Task: estimate the r2SCAN+rVV10 result for a-Si$_{0.78}$B$_{0.22}$O$_{0.887}$N$_{0.669}$ (remark: a learned potential made the glass).
Answer: constant-volume specific heat (harmonic approximation, 100 K) 0.211 J g⁻¹ K⁻¹, constant-volume specific heat (harmonic approximation, 150 K) 0.365 J g⁻¹ K⁻¹, constant-volume specific heat (harmonic approximation, 200 K) 0.505 J g⁻¹ K⁻¹, constant-volume specific heat (harmonic approximation, 250 K) 0.627 J g⁻¹ K⁻¹, constant-volume specific heat (harmonic approximation, 300 K) 0.732 J g⁻¹ K⁻¹ and constant-volume specific heat (harmonic approximation, 400 K) 0.895 J g⁻¹ K⁻¹

Task: estimate the r2SCAN+rVV10 result for amorphous C50H50 at 2.273 g/cm³ (remark: a learned potential made the glass; the glass is under strong stress).
Answer: high-frequency relative permittivity (ε$_{∞}$) 4.44 and static relative permittivity 4.54

Q: What does r2SCAN+rVV10 give for a-Ge$_{42}$Sb$_{27}$Te$_{31}$ (remark: a learned potential made the glass; this method failed its lab check; its conductivities tend to be low)?
A: The AF thermal conductivity at 300 K is 0.169 W/mK and the thermal diffusivity at 300 K is 0.127 mm²/s.

Task: estimate the r2SCAN+rVV10 result for a-Ge$_{38}$Te$_{24}$S$_{38}$ (remark: a learned potential made the glass; this method failed its lab check; its conductivities tend to be low).
Answer: Allen–Feldman thermal conductivity κ$_{AF}$ at T = 600 K 0.170 W/mK